First-principles data

## GaAlN2 (space group P3m1), (11-20) surface, 6.3 Å film
LDA results
ionization potential (IP): 6.15 eV